First-principles data

amorphous HfO2 with 6.7 OH per nm², dimethylbis(methylcyclopentadienyl)hafnium adsorbed on a full inhibitor layer of butanethiol (bound by BuSH + OH* → C4H9S* + H2O; 3.3 per nm²), less one molecule per cell,, 1.19 nm² cell
functional: r2SCAN+rVV10
remark: one patch of a glass that a learned potential made
closest approach of the molecule's C to any inhibitor H atom: 2.40 angstrom
Hf height of the precursor above the pristine layer's top heavy atom: 2.1 angstrom
total Bader charge of the adsorbed molecule: 0.00 e

amorphous SiO2 with one OH group to six Si (modelled as Si36O75H6), reaction Si-O + H2O → Si-OH + H-O of one molecule with one Si-O bond, at one 1.62 Å bond picked for a low product, with the attacked Si bonded to 4 O, and the leaving O to 2 Si at an angle of 152° to the bond, at the transition state
functional: r2SCAN+rVV10
remark: the glass is a bond-switching model
imag. freq. (rest of host fixed): 394 cm-1
Si···O separation of the attacked centre and the leaving atom: 2.13 angstrom
interatomic distance from the attacked Si center to the O of the reacting molecule: 1.76 angstrom
distance between the attacking molecule's oxygen and the transferring hydrogen: 1.10 angstrom
internuclear distance r from the migrating H to the leaving-group O: 1.31 angstrom